formula & symmetry & functional & enthalpy of mixing ΔH$_{mix}$ from the Pmm2 end members Pb$_2$SeTe and Sn$_2$SeTe [meV per atom] \\
\hline
SnPbSeTe & C2 & GGA-PBEsol & 2.370 \\